Computed values

* PbZn2O4 (space group P4122): r2SCAN+U rigidity modulus 53 GPa, Young's modulus 142 GPa